Calculated properties

[r2SCAN] tetragonal EuZn2Si2 (I4/mmm): saturation magnetisation μ_0M_s = 0.89 T, degree of spin polarisation at the Fermi energy = 40 %
[r2SCAN] monoclinic CoIr2 (Cm): saturation magnetisation μ_0M_s = 0.80 T, degree of spin polarisation at the Fermi energy = -18 %
[r2SCAN] tetragonal Ti2CrRh (P4/mmm): saturation magnetisation μ_0M_s = 0.17 T, degree of spin polarisation at the Fermi energy = -59 %
[r2SCAN+U] trigonal CoRhTeO6 (P-31c): saturation magnetisation μ_0M_s = 0.47 T, degree of spin polarisation at the Fermi energy = -100 %
[r2SCAN+rVV10] rhombohedral Ag3PdCl8 (R-3m): saturation magnetisation μ_0M_s = 0.041 T, degree of spin polarisation at the Fermi energy = -93 %
[r2SCAN] orthorhombic HfTi3Ni2 (Cmcm): saturation magnetisation μ_0M_s = 0.068 T, degree of spin polarisation at the Fermi energy = -2 %
[r2SCAN+U] KBaUBr6 (P-31c): saturation magnetisation μ_0M_s = 0.093 T
[r2SCAN] Y2TiGaN (P4/mmm): saturation magnetisation μ_0M_s = 0.21 T, degree of spin polarisation at the Fermi energy = -1 %
[r2SCAN+U] triclinic CuCr2O6 (P-1): saturation magnetisation μ_0M_s = 0.11 T
[r2SCAN+rVV10] tetragonal CoMnSe2 (P-4m2): saturation magnetisation μ_0M_s = 0.27 T, degree of spin polarisation at the Fermi energy = 100 %
[r2SCAN+rVV10] monoclinic FeTaTe2 (P21/c): saturation magnetisation μ_0M_s = 0.25 T, degree of spin polarisation at the Fermi energy = 50 %
[r2SCAN] orthorhombic Mn5Rh6As (Immm): saturation magnetisation μ_0M_s = 1.56 T, degree of spin polarisation at the Fermi energy = 55 %